With r2SCAN, we obtain for a neutral nitrogen monovacancy in Ti$_{5}$Ge$_{3}$N (space group P6$_{3}$/mcm, hexagonal) (36-atom host supercell) a density of states within about 0.4 eV of the Fermi level of 0.586 states/eV per atom.
Calculations on substitutional lanthanum on the barium site in barium disilicide (space group R$\bar{3}$m, rhombohedral) (1 out of 8) with BLYP (remark: doubtful) yield a density of states within about 0.4 eV of the Fermi level of 0.293 states/eV per atom.
With PBEsol, we obtain for C substituting for N (site 4 of 8) in NbMo3N4 (space group P3m1) (12.5% C) a density of states within about 0.4 eV of the Fermi level of 0.412 states/eV per atom.
Calculations on neutral interstitial hydrogen in Nb$_{5}$B$_{2}$As (space group Fmmm, orthorhombic) (32-atom host supercell) with rev-vdW-DF2 yield a density of states within about 0.4 eV of the Fermi level of 0.330 states/eV per atom.
With r2SCAN, we obtain for a neutral gold monovacancy (7-fold site) in Au$_{2}$Ca$_{2}$Ba (space group Cmc2$_{1}$, orthorhombic) (30-atom host supercell) a density of states within about 0.4 eV of the Fermi level of 0.701 states/eV per atom.
With HSE06, we obtain for a neutral scandium antisite on the tellurium site in Sc$_{2}$Te (space group I4/mmm, tetragonal) (30-atom host supercell) a density of states within about 0.4 eV of the Fermi level of 0.740 states/eV per atom.
With r2SCAN, we obtain for a neutral palladium monovacancy in CmPd$_{3}$ (space group Pm$\bar{3}$m, cubic) (32-atom host supercell) (remark: doubtful) a density of states within about 0.4 eV of the Fermi level of 0.397 states/eV per atom.
With LDA, we obtain for Cu$_{4}$Ti$_{2}$ZrHfSi$_{8}$ (space group I4mm, tetragonal) a density of states within about 0.4 eV of the Fermi level of 0.405 states/eV per atom.